orthorhombic Sr<sub>5</sub>Zn<sub>6</sub> (space group Cmmm, No. 65) by r2SCAN => near-Fermi-level density of states (DOS, window half-width ≈ 0.4 eV) 0.801 states/eV per atom
orthorhombic Rh<sub>2</sub>Pt (space group Pnma, No. 62), neutral rhodium antisite on the platinum site (Rh<sub>Pt</sub>), calculated in a cell of 24 atoms by BEEF-vdW => near-Fermi-level density of states (DOS, window half-width ≈ 0.4 eV) 1.601 states/eV per atom
MoP2 (space group Cmc21), N substituting for P (5-fold site), 1 in 24 by r2SCAN+SOC => near-Fermi-level density of states (DOS, window half-width ≈ 0.4 eV) 0.180 states/eV per atom
Al4P2AsSb (space group P3m1), (11-20) surface, 6.0 Å film by r2SCAN => surface energy 0.75 J/m^2
orthorhombic Pt<sub>8</sub>In<sub>2</sub>P (space group Cmmm, No. 65), substitutional lead impurity at the indium site (Pb<sub>In</sub>), 1 out of 6 by optB88-vdW (remark: doubtful: it includes the strain energy of another functional's geometry) => ΔE<sub>sub</sub> 1.53 eV
tetragonal TaTiRu<sub>2</sub> (space group P4/mmm, No. 123) by HSE06 => calculated energy gap 0.00 eV
LaCaAu2Ga2 (space group C2/m) by PBEsol => c lattice constant 7.253 Å, crystal density 9.063 g/cm³, ⟨d<sub>NN</sub>⟩ 2.819 Å, mean bond length at the La site for 14-fold coordination 3.306 Å
KTlCl2 (space group R-3m), neutral Cu interstitial, 28-atom cell by PBEsol => calculated largest energy gap near the Fermi level 2.544 eV, calculated highest occupied to lowest unoccupied eigenvalue gap 0.000 eV